First-principles data

At the r2SCAN+rVV10//rev-vdW-DF2 level, RhCp(CO)2 adsorbed on Rh(211) precovered with 1.7 (Cp) per nm² (lateral cell area: 1.78 nm²) (remark: the same calculation in rev-vdW-DF2 missed its lab check on clean surfaces; the layer rearranges into a higher form than its reference, and a lower one may exist; an adsorbate's ring lies on the surface, and has nearly left its metal; the search may have missed a lower arrangement of the layer; the slab's lower magnetic state isn't used) shows an Ead (negative = bound) of -4.79 eV.
At the r2SCAN+rVV10 level, ZrCl₄ adsorbed on bare tetragonal SrTiO₃(001) with TiO₂ termination (adsorbed as the whole molecule, 0.83 per square nanometre) (remark: not checked against measurements; the real surface's reconstruction is left out) shows an energy of adsorption, negative when adsorption is favorable of -5.40 eV.
At the optB88-vdW//rev-vdW-DF2 level, Al(CH3CH(CH2)CH3)2(acac) adsorbed on Al/Cu-terminated η2-CuAl(001) (axes b < c < a) (acac: acetylacetonate) (remark: the same calculation in rev-vdW-DF2 missed its lab check) shows an Ead (negative = bound) of -2.74 eV and a formation energy w.r.t. Al(s) + CH₄(g) + H₂O(g) + H₂(g) of 5.39 eV.
According to optB88-vdW//rev-vdW-DF2, SiH₃CH₃ on dmap-precovered Ni/Si-terminated NiSi(111) (1.9 dmap/nm²) (1.54 nm² cell, dmap: 1-dimethylamino-2-propoxide) (remark: the same calculation in rev-vdW-DF2 missed its lab check on clean surfaces; an adsorbed state may be short-lived; the layer has a lower arrangement that the search missed) has an Ead (negative = bound) of -0.46 eV.
According to RPBE//rev-vdW-DF2, CH₃OH adsorbed on a (110) molybdenum surface already carrying 2.3 acetylacetonate groups per square nanometer (1.75 nm² cell, acac: acetylacetonate) (remark: the same calculation in rev-vdW-DF2 missed its lab check on clean surfaces; the layer has a lower arrangement that the search missed) has an Ead (negative = bound) of 0.08 eV.
At the rev-vdW-DF2 level, cyclo-CH₂CH₂CH₂CH₂CHCH/RuAl(110) (Al/Ru termination) (remark: this method missed its lab check) shows an Ead (negative = bound) of -1.28 eV and a ΔE_form (ref. CH₄(g) and H₂(g)) of 3.95 eV.
According to optB88-vdW//rev-vdW-DF2, (CH₃)₃CNH₂ on Cp-precovered Ru(0001) (1.9 Cp/nm²) (lateral cell area: 1.59 nm²) (remark: the same calculation in rev-vdW-DF2 missed its lab check on clean surfaces) has an Ead (negative = bound) of -1.16 eV.
According to ωB97M-V//r2SCAN+rVV10, MoO₂Cl₂ adsorption on clean P4_2/mnm GeO₂(110) (adsorbed as the whole molecule, 0.93 per square nanometre) (remark: not checked against measurements; depends on the slab's thickness) has an energy of adsorption, negative when adsorption is favorable of -1.60 eV.